First-principles data

Task: estimate the PBE0-D3(BJ) result for gaseous Hf(GeH3)Cl3.
Answer: Hf-Ge bond length (central atom to ligand) 2.717 angstrom, Hf-Cl bond length (central atom to ligand) 2.299 angstrom, IAO atomic charge at the Hf centre 1.16 e and q_Bader(Hf), central atom 2.21 e